First-principles data

According to HSE03, ZnHg4CdTe6 (Cm) has a theoretical lowest direct bandgap of 0.430 eV. At the GLLB-SC level, spinel disodium molybdate shows a theoretical lowest direct bandgap of 6.709 eV. Experiment gives Na2MoO4 (Fd-3m) an optical gap of 4.57 eV (absorption edge from [F(R)hv]^2 plot, UV-Vis diffuse reflectance).